DFT results

RPBE on r²SCAN geometries gives Li migration by the vacancy mechanism in Mo2C (space group Pbcn) (on Mo's site, paired with a vacancy of Mo, axes a < c < b) (remark: not checked against measurements; activation energies built on it missed their lab check) a migration barrier (along [100]) of 2.85 eV, a upper bound on the migration barrier (within the (010) plane) of 2.97 eV, a upper bound on the migration barrier (in all three dimensions) of 2.97 eV and a top of the highest hop in which the guest moves (above the lowest guest-vacancy pair) of 1.30 eV. DFT-r2SCAN predicts that Cr hopping between interstitial positions in TaC (space group Fm3̄m) (remark: not checked against measurements) has a migration barrier (in all three dimensions) of 1.29 eV and a solution energy at the highest saddle (against bulk Cr) of 8.62 eV. RPBE on r²SCAN geometries gives vacancy-mediated Sb diffusion in WC (space group P6̄m2) (W-site substitutional–vacancy pair, vacancy also on the W site) (remark: not checked against measurements; activation energies built on it missed their lab check) a migration barrier (within the (001) plane) of 4.02 eV, a upper bound on the migration barrier (in all three dimensions) of 4.05 eV and a top of the highest hop in which the guest moves (above the lowest guest-vacancy pair) of 1.02 eV. PBEsol on r²SCAN geometries gives Zn migration by the interstitial mechanism in Ti2AlN (space group P63/mmc) (remark: not checked against measurements) a migration barrier (within the (001) plane) of 0.37 eV, a upper bound on the migration barrier (in all three dimensions) of 6.79 eV and a solution energy at the highest saddle (against bulk Zn) of 2.01 eV. PBEsol on r²SCAN geometries predicts that vacancy-mediated Mo diffusion in Al₃Ru₂ (space group I4/mmm) (Ru-site substitutional–vacancy pair, vacancy also on the Ru site) (remark: not checked against measurements; an upper bound; activation energies built on it missed their lab check) has a migration barrier (within the (001) plane) of 3.22 eV, a upper bound on the migration barrier (in all three dimensions) of 7.48 eV and a top of the highest hop in which the guest moves (above the lowest guest-vacancy pair) of 2.60 eV. PBEsol on r²SCAN geometries predicts that vacancy-mediated Sb diffusion in AlIr (space group Pm3̄m) (Ir-site substitutional–vacancy pair, vacancy also on the Ir site) (remark: not checked against measurements; an upper bound; activation energies built on it missed their lab check) has a migration barrier (in all three dimensions) of 4.14 eV and a top of the highest hop in which the guest moves (above the lowest guest-vacancy pair) of 1.15 eV. PBEsol on r²SCAN geometries gives vacancy-mediated Mg diffusion in HfB₂ (space group P6/mmm) (Hf-site substitutional–vacancy pair, vacancy also on the Hf site) (remark: not checked against measurements; activation energies built on it missed their lab check) a migration barrier (within the (001) plane) of 5.87 eV, a upper bound on the migration barrier (in all three dimensions) of 9.11 eV and a top of the highest hop in which the guest moves (above the lowest guest-vacancy pair) of 2.43 eV. optB86b-vdW on r²SCAN geometries predicts that vacancy-mediated Cr diffusion in IrSi (space group Pnma) (at an Ir lattice site with a paired Ir vacancy, cell axes ordered b < a < c) (remark: not checked against measurements; activation energies built on it missed their lab check) has a migration barrier (along [010]) of 2.83 eV, a upper bound on the migration barrier (in all three dimensions) of 2.95 eV and a top of the highest hop in which the guest moves (above the lowest guest-vacancy pair) of 2.95 eV. RPBE on r²SCAN geometries gives vacancy-mediated Fe diffusion in Ni₃Si (space group Pm3̄m) (Ni-site substitutional–vacancy pair, vacancy also on the Ni site) (remark: not checked against measurements; an upper bound; activation energies built on it missed their lab check) a migration barrier (in all three dimensions) of 0.91 eV and a top of the highest hop in which the guest moves (above the lowest guest-vacancy pair) of 0.64 eV. DFT-r2SCAN gives vacancy-mediated Mg diffusion in MoSi₂ (space group I4/mmm) (Si-site substitutional–vacancy pair, vacancy also on the Si site) (remark: not checked against measurements; activation energies built on it missed their lab check) a migration barrier (within the (001) plane) of 0.75 eV, a upper bound on the migration barrier (in all three dimensions) of 2.11 eV and a top of the highest hop in which the guest moves (above the lowest guest-vacancy pair) of 0.36 eV. DFT-r2SCAN gives Au hopping between interstitial positions in VN (space group P6̄m2) (remark: not checked against measurements) a migration barrier (within the (001) plane) of 1.13 eV, a migration barrier (in all three dimensions) of 1.40 eV and a solution energy at the highest saddle (against bulk Au) of 17.09 eV. DFT-r2SCAN gives vacancy-mediated Li diffusion in AlRh (space group Pm3̄m) (Rh-site substitutional–vacancy pair, vacancy also on the Rh site) (remark: not checked against measurements; an upper bound; activation energies built on it missed their lab check) a migration barrier (in all three dimensions) of 3.57 eV and a top of the highest hop in which the guest moves (above the lowest guest-vacancy pair) of 1.92 eV. DFT-r2SCAN gives diffusion of the pair of substitutional Ti and a vacancy on Si sites in bulk MnP-type NiSi (remark: not checked against measurements) a migration barrier of 1.16 eV. DFT-HSE06 predicts that Ca hopping between interstitial positions in GaP (path: the lowest for long-range travel, charge +2) (remark: not checked against measurements) has a migration barrier of 1.58 eV, a migration volume (positive if pressure raises the barrier) of 6.4 Å³, a slope of the migration barrier with tensile biaxial strain in the (001) plane of -40 meV/%, a slope of the migration barrier with tensile strain under uniaxial stress along [110] (minimum over orientations) of -74 meV/% and a slope of the migration barrier with tensile strain under uniaxial stress along [110] (maximum over orientations) of 35 meV/%. DFT-r2SCAN predicts that V_Si-mediated Sn_Si diffusion in 3C-SiC (path: the lowest for long-range travel, charge +1) (remark: not checked against measurements) has a migration barrier of 7.22 eV, a migration volume (positive if pressure raises the barrier) of 12.7 Å³, a slope of the migration barrier with tensile biaxial strain in the (001) plane (minimum over orientations) of -430 meV/%, a slope of the migration barrier with tensile biaxial strain in the (001) plane (maximum over orientations) of 32 meV/%, a slope of the migration barrier with tensile strain under uniaxial stress along [110] (minimum over orientations) of -238 meV/% and a slope of the migration barrier with tensile strain under uniaxial stress along [110] (maximum over orientations) of 22 meV/%. optB86b-vdW on r²SCAN geometries gives Pd migration by the interstitial mechanism in Ta2C (space group P-3m1) (remark: not checked against measurements) a migration barrier (within the (001) plane) of 3.57 eV, a upper bound on the migration barrier (in all three dimensions) of 3.71 eV and a solution energy at the highest saddle (against bulk Pd) of 9.01 eV.